DFT results

## Nb2Pt (I4/mcm)
HSE results
second-order elastic constant C33: 469.8 GPa
second-order elastic constant C44: 109.3 GPa
Poisson's ratio (Hill): 0.303
isotropic aggregate V_P: 5.576 km/s
S-wave velocity of the polycrystalline material: 2.962 km/s
Θ_D (elastic): 379.5 K